formula	space group	case	functional	remark	result
ordered PtSe$_{1.6}$Te$_{0.4}$	P$\bar{3}$m1	neutral Se-on-Pt antisite ($\mathrm{Se_{Pt}}$) (site 1 of 3), 45-atom cell, μ$_{i}$ = μ$_{i}$(pure element)	PET-OMAD-S (machine-learned potential)	doubtful: it includes the strain energy of another functional's geometry	defect formation energy 1.46 eV
TaRuRhGa	I$\bar{4}$m2	(100)-oriented surface, t$_{film}$ = 6.2 Å	TM	doubtful: it includes the strain energy of another functional's geometry	surface energy 2.89 J/m²
FrCoBr$_{3}$	P6$_{3}$/mmc	-	r2SCAN meta-GGA	-	lattice constant a 7.712 Å; lattice constant c 6.301 Å
Sr$_{4}$AsP$_{3}$F$_{4}$	Cm	-	optB88-vdW	-	calculated band gap 0.00 eV
Y$_{2}$HfP$_{3}$	P$\bar{3}$m1	neutral interstitial He atom ($\mathrm{He_{i}}$), 24-atom cell, μ$_{i}$ = μ$_{i}$(pure element)	OFR2	doubtful: it includes the strain energy of another functional's geometry	defect formation energy 2.17 eV
Mg4Zr3TiO12	P-1	-	DFT (PBEsol)	-	bulk modulus 175 GPa
Hg$_{2}$Zn$_{4}$S$_{5}$Se	P3m1	neutral vacant Hg site ($\mathrm{Va_{Hg}}$) (site 2 of 2), supercell size: 36 atoms	DFT (PBEsol)	doubtful: the moment doesn't fit the electron count, so bands are partly filled on this k-mesh	net spin moment of the cell 0.715 μB; largest spin moment on one atom 0.100 μB
Ga3PAs2	P3m1	neutral As vacancy (site 1 of 4), 36-atom cell, from the pure elements	DFT (PBEsol)	doubtful	defect formation energy 3.08 eV
MgCd$_{2}$Hg$_{4}$Te$_{7}$	P1	Al replacing Cd ($\mathrm{Al_{Cd}}$) (site 2 of 2), 1 out of 4	HSE06 hybrid DFT	doubtful: it includes the strain energy of another functional's geometry	substitution energy 0.86 eV
Bi$_{4}$Sb$_{2}$SeTe$_{8}$	Cm	freestanding sheet, layer count 2	HSE06+D3(BJ)	-	calculated smallest direct gap 0.937 eV
Ta$_{5}$Rh$_{4}$Pd	P4/mmm	(101)-oriented surface, t$_{film}$ = 8.4 Å	HSE03	-	density of states within about 0.2 eV of the Fermi level 0.628 states/eV per atom
HfTiVSe6	-	sheet	r2SCAN meta-GGA	-	density of states within about 0.4 eV of the Fermi level 0.324 states/eV per atom; spin polarisation near the Fermi level 65.72 %; largest spin moment on one atom 1.458 μB